Computed values

an extra O atom in amorphous Ti35Si22N43, in one cell, at the most stable site, with nearby atoms Ti 1.94, Ti 1.98, Ti 2.05, Ti 2.39 Å away by r2SCAN meta-GGA (remark: a learned potential made the glass) → oxygen vibrational wavenumber in the fixed host (lowest of three modes) 368 cm-1, second-highest of the three vibrational frequencies of O in the frozen host 439 cm-1, highest of the three local vibrational mode (LVM) frequencies of O in the frozen host 577 cm-1
oxygen atom adsorbed on the Al/Ir termination of IrAl(110), the most weakly bound atom of an adsorbed layer of 9.8 O atoms/nm² (5 per cell), with the others left on the surface, most stable site by rev-vdW-DF2 → ν_min(O) (lowest of 3 modes, fixed host) 196 cm-1, O vibrational frequency (second highest of three modes, frozen lattice) 440 cm-1, largest of the three oxygen vibration frequencies in the rigid-lattice approximation 611 cm-1
added oxygen atom in amorphous Ta50Si20N30, in one cell, at the most stable site, with nearby atoms Ta 1.98, Ta 2.08, Ta 2.18, Ta 2.33 Å away by r2SCAN meta-GGA (remark: a learned potential made the glass) → oxygen vibrational wavenumber in the fixed host (lowest of three modes) 284 cm-1, second-highest of the three vibrational frequencies of O in the frozen host 394 cm-1, highest of the three local vibrational mode (LVM) frequencies of O in the frozen host 637 cm-1
added oxygen atom in amorphous W2N, in one cell, at the highest saddle of the easiest endless path, with nearby atoms W 1.94, W 1.97, W 1.99 Å away by r2SCAN meta-GGA (remark: a learned potential made the glass; no mode is imaginary here, as the unstable one also moves the host) → oxygen vibrational wavenumber in the fixed host (lowest of three modes) 232 cm-1, second-highest of the three vibrational frequencies of O in the frozen host 644 cm-1, highest of the three local vibrational mode (LVM) frequencies of O in the frozen host 694 cm-1
subsurface interstitial O under the Al/Rh-terminated RhAl(110) surface, the most weakly bound atom of an adsorbed layer of 10.6 O atoms/nm² (8 per cell), with the others left on the surface, most stable site up to 2.15 Å deep by rev-vdW-DF2 (remark: the layer reconstructs the surface, and other reconstructions may be lower; a whole plane shifted sideways, so it may depend on the slab's size; metastable, as a structure with another adatom moved lies lower) → ν_min(O) (lowest of 3 modes, fixed host) 285 cm-1, O vibrational frequency (second highest of three modes, frozen lattice) 428 cm-1, largest of the three oxygen vibration frequencies in the rigid-lattice approximation 556 cm-1
O absorbed interstitially just under the (100) surface of Pd, 1.6 O atoms/nm², most stable site 2.15 to 4.3 Å deep by rev-vdW-DF2 → ν_min(O) (lowest of 3 modes, fixed host) 493 cm-1, O vibrational frequency (second highest of three modes, frozen lattice) 502 cm-1, largest of the three oxygen vibration frequencies in the rigid-lattice approximation 512 cm-1
added oxygen atom in amorphous Ta75Si25, in one cell, at the most stable site, with nearby atoms Ta 2.13, Ta 2.17, Ta 2.19, Ta 2.21, Ta 2.22, Ta 2.47 Å away by r2SCAN meta-GGA (remark: a learned potential made the glass) → oxygen vibrational wavenumber in the fixed host (lowest of three modes) 311 cm-1, second-highest of the three vibrational frequencies of O in the frozen host 426 cm-1, highest of the three local vibrational mode (LVM) frequencies of O in the frozen host 498 cm-1
subsurface interstitial O under the Al-terminated γ-TiAl(110) surface, indices of the four-atom cell, the most weakly bound atom of an adsorbed layer of 4.4 O atoms/nm² (3 per cell), with the others left on the surface, most stable site 2.15 to 5 Å deep by rev-vdW-DF2 → ν_min(O) (lowest of 3 modes, fixed host) 434 cm-1, O vibrational frequency (second highest of three modes, frozen lattice) 453 cm-1, largest of the three oxygen vibration frequencies in the rigid-lattice approximation 474 cm-1
atomic O on the Si-terminated NiSi2(111) surface, 2.0 O atoms/nm², most stable site by rev-vdW-DF2 → ν_min(O) (lowest of 3 modes, fixed host) 167 cm-1, O vibrational frequency (second highest of three modes, frozen lattice) 240 cm-1, largest of the three oxygen vibration frequencies in the rigid-lattice approximation 743 cm-1
atomic O on the Si-terminated C54-TiSi2(111) surface, axes a < b < c, the most weakly bound atom of an adsorbed layer of 4.4 O atoms/nm² (3 per cell), with the others left on the surface, most stable site by rev-vdW-DF2 (remark: the clean surface is partly reconstructed) → ν_min(O) (lowest of 3 modes, fixed host) 207 cm-1, O vibrational frequency (second highest of three modes, frozen lattice) 350 cm-1, largest of the three oxygen vibration frequencies in the rigid-lattice approximation 633 cm-1
O absorbed interstitially just under the Al-terminated Al3Ti(110) surface, 1.4 O atoms/nm², most stable site 2.15 to 5 Å deep by rev-vdW-DF2 → ν_min(O) (lowest of 3 modes, fixed host) 219 cm-1, O vibrational frequency (second highest of three modes, frozen lattice) 276 cm-1, largest of the three oxygen vibration frequencies in the rigid-lattice approximation 486 cm-1
transition state for O penetration into the Cu(110) surface, 1.8 O atoms/nm², between its most stable site on the surface and that up to 2.15 Å deep by rev-vdW-DF2 → lower of the two O vibrational frequencies perpendicular to the path (host atoms fixed) 319 cm-1, vibrational wavenumber of O in the frozen host (upper of two modes normal to the path) 422 cm-1